## clean TiN(100), MoCl5 adsorbed on a full inhibitor layer of diethyl disulfide (bound by Et2S2 → 2 C2H5S*; 2.8 per nm²), less one molecule per cell,, 1.78 nm² cell
transition-state theory on r²SCAN+rVV10 results
remark: not checked against measurements; the adsorbed precursor is ionized, so this holds only at about one per cell; with estimated vibrations
Arrhenius activation energy of molecular desorption (400 °C): 1.84 eV
log10 of the prefactor of molecular desorption in s⁻¹ (400 °C): 16.8
log10 of the rate constant of molecular desorption in s⁻¹ (250 °C): -0.9
log10 of the rate constant of molecular desorption in s⁻¹ (400 °C): 3.1
log10 of the rate constant of molecular desorption in s⁻¹ (550 °C): 5.6

## clean tungsten (110) surface, AlCl3 adsorbed on a full inhibitor layer of butanethiol (bound by BuSH → C4H9S* + ½ H2; 6.1 per nm²), 1.48 nm² cell
transition-state theory on optB88-vdW//r²SCAN+rVV10 results
remark: not checked against measurements; with estimated vibrations
Arrhenius activation energy of molecular desorption (250 °C): 0.37 eV
log10 of the rate constant of molecular desorption in s⁻¹ (150 °C): 11.6
log10 of the rate constant of molecular desorption in s⁻¹ (250 °C): 12.5
log10 of the rate constant of molecular desorption in s⁻¹ (350 °C): 13.0

## clean platinum (111) surface, (1,3-cyclohexadiene)(p-cymene)ruthenium adsorbed, 1.07 nm² cell
transition-state theory on r²SCAN+rVV10 results
remark: crowded by its periodic images; its electronic state is in doubt; the adsorbed molecule has a nearly broken bond
Arrhenius activation energy of molecular desorption (250 °C): 3.49 eV
log10 of the prefactor of molecular desorption in s⁻¹ (250 °C): 20.4
log10 of the rate constant of molecular desorption in s⁻¹ (150 °C): -21.2
log10 of the rate constant of molecular desorption in s⁻¹ (250 °C): -13.2
log10 of the rate constant of molecular desorption in s⁻¹ (350 °C): -7.9
log10 of the rate constant of molecular desorption in s⁻¹ (450 °C): -4.0

## hydroxylated α-cristobalite SiO2(101) (4.9 single silanols/nm²), bis(ethylbenzene)molybdenum adsorbed, 1.63 nm² cell
transition-state theory on optB88-vdW//r²SCAN+rVV10 results
remark: not checked against measurements
Arrhenius activation energy of molecular desorption (250 °C): 1.07 eV
log10 of the rate constant of molecular desorption in s⁻¹ (150 °C): 5.1
log10 of the rate constant of molecular desorption in s⁻¹ (250 °C): 7.6
log10 of the rate constant of molecular desorption in s⁻¹ (350 °C): 9.2
log10 of the rate constant of molecular desorption in s⁻¹ (450 °C): 10.4

## hydroxylated (0001) face of hexagonal wurtzite ZnO with OH in bridging positions at 5.6 groups per nm², HfCl4 adsorbed on a full inhibitor layer of aniline (bound by aniline + OH* → C6H6N* + H2O; 4.9 per nm²), less one molecule per cell,, 1.44 nm² cell
transition-state theory on HSE06-D3(BJ)//r²SCAN+rVV10 results
remark: not checked against measurements; the polar slab has an unscreened field; with estimated vibrations
Arrhenius activation energy of molecular desorption (250 °C): 0.60 eV
log10 of the rate constant of molecular desorption in s⁻¹ (150 °C): 9.3
log10 of the rate constant of molecular desorption in s⁻¹ (250 °C): 10.7
log10 of the rate constant of molecular desorption in s⁻¹ (350 °C): 11.6

## clean copper (111) surface, (cyclopentadienyl)tris(dimethylamido)hafnium adsorbed on a full inhibitor layer of thiophene (bound by thiophene → C4H3S* + ½ H2; 4.7 per nm²), less one molecule per cell,, 1.48 nm² cell
transition-state theory on optB88-vdW//r²SCAN+rVV10 results
remark: not checked against measurements; the inhibitors move aside, over an unknown barrier; with estimated vibrations
Arrhenius activation energy of molecular desorption (250 °C): 0.80 eV
log10 of the rate constant of molecular desorption in s⁻¹ (150 °C): 9.5
log10 of the rate constant of molecular desorption in s⁻¹ (250 °C): 11.4
log10 of the rate constant of molecular desorption in s⁻¹ (350 °C): 12.6

## a-HfO2 (6.7 OH/nm²), GeCl4 adsorbed, 1.19 nm² cell
transition-state theory on ωB97M-V//r²SCAN+rVV10 results
remark: not checked against measurements; one patch of a glass that a learned potential made
Arrhenius activation energy of molecular desorption (250 °C): 1.19 eV
log10 of the rate constant of molecular desorption in s⁻¹ (150 °C): 3.6
log10 of the rate constant of molecular desorption in s⁻¹ (250 °C): 6.3
log10 of the rate constant of molecular desorption in s⁻¹ (350 °C): 8.2
log10 of the rate constant of molecular desorption in s⁻¹ (450 °C): 9.5

## clean ruthenium (0001) surface, RuO4 adsorbed on a full inhibitor layer of benzenethiol (bound by PhSH → C6H5S* + ½ H2; 1.9 per nm²), less one molecule per cell,, 1.57 nm² cell
transition-state theory on rev-vdW-DF2//r²SCAN+rVV10 results
remark: not checked against measurements; with estimated vibrations
Arrhenius activation energy of molecular desorption (250 °C): 4.03 eV
log10 of the rate constant of molecular desorption in s⁻¹ (150 °C): -30.2
log10 of the rate constant of molecular desorption in s⁻¹ (250 °C): -21.1
log10 of the rate constant of molecular desorption in s⁻¹ (350 °C): -14.8